With HISS, we obtain for a nearest-neighbor V_O–Lu_Hf pair in monoclinic hafnium oxide (O site surrounded by 3 Hf atoms averaging 2.08 Å away, m_tot(q = 0) = 1 μB, m_tot(q = -1) = 0 μB) (remark: such values missed their lab check) a vertical transition energy for radiative electron capture, initial charge state 0 of 0.39 eV and a vertical excitation energy from the defect level to the CBM, initial charge state -1 of 2.43 eV.

Calculations on an unsupported 6-cation-layer (100) slab cleaved from ferroelectric o-Hf0.5Zr0.5O2 (Pca21) (+3% in-plane biaxial strain, no adsorbates, polar axis along [001], Hf and Zr on alternating planes) with r²SCAN+rVV10 (remark: this method missed its lab check; it may have no barrier to the lower form; only metastable) yield a deviation of the cation interplanar spacing d_1,2 from its bulk value (planes indexed from the surface with positive polarization charge) of 0.6 %, a deviation of the cation interplanar spacing d_2,3 from its bulk value (planes indexed from the surface with positive polarization charge) of 0.7 %, a deviation of the cation interplanar spacing d_3,4 from its bulk value (planes indexed from the surface with positive polarization charge) of 0.7 % and a deviation of the cation interplanar spacing d_4,5 from its bulk value (planes indexed from the surface with positive polarization charge) of 0.4 %.

With r²SCAN ΔSCF on r²SCAN+rVV10 geometries, we obtain for an O atom (in C2H3O2; bonded to C, and to Y of the surface) of reacted acetic acid (split into C2H3O2 (on Y) and H (on O)) on OH-terminated bixbyite Y2O3(111) with a bridging OH density of 3.1 nm⁻² (coverage 0.52 × 10¹⁴ cm⁻²) (remark: its lab check passed, but had no case like this; other products may be lower) an O 1s core-level binding energy (CLBE, from the surface's pre-adsorption vacuum level, aligned to one measured peak) of 536.05 eV, a XPS chemical shift of O 1s from the substrate component of 3.16 eV, an initial-state component of the O 1s binding energy shift with respect to the substrate line of 1.85 eV and a final-state contribution to the O 1s core-level shift relative to the substrate peak of 1.31 eV.

Calculations on the reaction I* + H* → HI(g) (recombinative desorption) at the two atoms of one dimer (Si-I and Ge-H) on otherwise H-passivated Si(001)-2×1 surface (slab model with a 2.36 nm² lateral cell) with r²SCAN+rVV10 (remark: not checked against measurements) yield an E_rxn to fully separated products of 2.81 eV, a ΔE(ads. products), pre-desorption reaction energy of 2.34 eV and a product desorption energy of 0.47 eV.

With r²SCAN ΔSCF on r²SCAN+rVV10 geometries, we obtain for a surface Ga atom (bonded to 3 O, and to C of the adsorbate; 0.1 Å above the adsorbate-free surface's top heavy atom) beside reacted AlMe2Cl (split into CH3AlCl (on Ga and O) and CH3 (on Ga)) on clean (010) surface of β-Ga2O3 (coverage 0.73 × 10¹⁴ cm⁻²) (remark: its lab check passed, but had no case like this; the surface is metastable, as it has a lower form; its calibration, in a metal, may not carry over; other products may be lower) a Ga 2p3/2 core-level binding energy (CLBE, from the surface's pre-adsorption vacuum level, aligned to one measured peak) of 1122.84 eV.

Calculations on a free-standing (100) film of 6 cation layers cut from polar orthorhombic (Pca21) ZrO2 (polar axis c, 1×2 cell, bare, doped with 2 Nd for Zr and 1 O vacancy per 51 Å² cell, dopants in the outermost cation layer) with r²SCAN+rVV10 (remark: this method missed its lab check; the doped film is only metastable; the doped film is only metastable with the dopants in the middle) yield an E_seg relative to the middle of the film (negative means favorable) of -0.845 eV per Nd.

Calculations on the aqueous oxidation of the Ge-H bond of Ge(GeH3)3-H (a cluster model of germanium) by H2O2 with HCl (3 further explicit waters, etchant at 1 mol/L, its parts already together, one-step oxidation) with ωB97M-V/SMD//B3LYP-D4 (remark: this method missed its lab check; the change with temperature is unreliable; ωB97M-V's barriers for Ge and SiGe are far above those from measured etch rates) yield an activation free energy at 80 °C (largest rise from the reactants or any earlier minimum) of 132.9 kJ/mol and a log10(k_Eyring/s⁻¹) per bond at 80 °C with 1 mol/L pre-associated etchant of -6.8.

Calculations on a C atom (bonded to 2 H and 2 C; C-C 1.51 to 1.52 Å) of intact adsorbed BuNH2 on pristine W(110) (coverage 0.88 × 10¹⁴ cm⁻²) with RPBE ΔSCF on r²SCAN+rVV10 geometries (remark: its lab check passed, but had no case like this) yield a C 1s core-level binding energy relative to E_F (calibrated against one experimental peak) of 284.90 eV.

With DFT (r2SCAN), we obtain for a Zn atom (bonded to 4 O; 3.68 Å from the defect) at an O vacancy holding one H (charge +1; as H on metal; the missing O was bonded to 1 Ga and 3 Zn; nearest metals Zn at 1.7 Å, Zn at 2.1 Å, Zn at 2.2 Å, Ga at 3.0 Å and Zn at 3.4 Å) in Ga-Zn-O in the amorphous phase (Ga:Zn at. ratio 1:5) (remark: not checked against measurements; a learned potential made the glass; without the cell's charged background, about 0.2 eV higher per unit of positive charge; with the core hole its sign may differ) a Zn 1s BE shift (initial state only) vs. mean Zn BE of the defect-free film of 0.41 eV and a Zn 1s binding energy shift in the initial-state approximation, relative to the same atom without the defect of 0.06 eV.

Calculations on Al(CH3CH(CH2)CH3)2* dissociation to Al(CH3CH(CH2)CH3)* + CH3CH(CH2)CH3* on the mixed Al/Ru termination of RuAl(110) with rev-vdW-DF2 yield an Al–C distance in the transition state, breaking bond of 2.50 Å, a magnitude of the TS imaginary frequency with the slab atoms held fixed of 53 cm^-1, a net charge on the adsorbate at the saddle point (Bader partitioning) of 0.70 e and a ZPE difference between transition state and initial state of 0.01 eV.

Calculations on a bilayer of HfSSe (S-Hf-Se from the bottom) on GaSe in AbbA BcA stacking (sites lettered from the bottom, anions in capitals, strained to a common lattice) with DFT-LDA (remark: not checked against measurements) yield a valence-band maximum (VBM) vs. vacuum above the slab of -5.965 eV and a conduction band edge E_c relative to the vacuum level on the upper side of -5.322 eV.

Calculations on MoO2F2* → MoOF2* + O* on Mo(110) precovered with 10.7 O/nm² (slab area 1.12 × 10⁻¹⁴ cm² per cell) with optB88-vdW//rev-vdW-DF2 (remark: the same calculation in rev-vdW-DF2 missed its lab check on clean surfaces' barriers; the layer rearranges into a higher form than its reference, and a lower one may exist; the layer has a lower arrangement that the search missed; the barrier may be far too high, as the path may not begin at the reactant's lowest pose) yield an activation barrier relative to the adsorbed reactant of 0.90 eV.